Computed values

1. a-InZnO (In:Zn = 2:1), O atom (bonded to 2 In and 2 Zn; 2.70 Å from the defect) at an O vacancy with one H 2.8 Å away (charge -1; as H on metal; the missing O was bonded to 3 In; the metals nearest to the vacant site are In at 1.4 Å, Zn at 2.0 Å, Zn at 2.4 Å, In at 2.5 Å and Zn at 3.2 Å): HSE06 on r2SCAN geometries (remark: such values missed their lab check; a learned potential made the glass; the structure isn't a minimum in HSE06; it may ionize in a larger cell; metals trap two of the electrons, and in HSE06 such forms are almost never as stable as charge +1) C_Q(¹⁷O) -2.22 MHz